DFT results

Crystal & Symmetry & Method & Result \\
\hline
La$_2$MoO$_6$ & I4$_1$/acd & DFT-r2SCAN & crystallographic density D$_x$ 5.78 g/cm3; energy above the convex hull of competing phases -56 meV per atom; E$_{coh}$ 6.57 eV per atom \\
Sr16Ge7VO32 & P1 & r2SCANh & crystallographic density D$_x$ 4.94 g/cm3; energy above the convex hull of competing phases 4 meV per atom \\
LaPdSb & P6$_3$mc & DFT-r2SCAN & crystallographic density D$_x$ 7.96 g/cm3; E$_{coh}$ 4.79 eV per atom; electronic density of states at the Fermi level N(E$_F$) 0.137 per eV per atom \\
La$_4$InSb$_2$ & I$\bar{4}$2d & r2SCAN+rVV10 & crystallographic density D$_x$ 6.59 g/cm3; energy above the convex hull of competing phases 21 meV per atom; E$_{coh}$ 4.67 eV per atom; electronic density of states at the Fermi level N(E$_F$) 0.86 per eV per atom \\
YCuSb$_2$ & P4/nmm & r2SCAN+rVV10 & crystallographic density D$_x$ 7.30 g/cm3; energy above the convex hull of competing phases -6 meV per atom; E$_{coh}$ 4.23 eV per atom; electronic density of states at the Fermi level N(E$_F$) 0.30 per eV per atom \\
HfFeAl & Amm2 & DFT-r2SCAN & crystallographic density D$_x$ 9.24 g/cm3; energy above the convex hull of competing phases 9 meV per atom; E$_{coh}$ 5.26 eV per atom; electronic density of states at the Fermi level N(E$_F$) 0.56 per eV per atom \\
Zr$_3$WN$_6$ & Ia$\bar{3}$ & DFT-r2SCAN & crystallographic density D$_x$ 7.21 g/cm3; E$_{coh}$ 6.77 eV per atom \\
CdMnI$_4$ & C2/m & r2SCAN+rVV10 & crystallographic density D$_x$ 5.35 g/cm3; energy above the convex hull of competing phases 4 meV per atom; E$_{coh}$ 2.50 eV per atom \\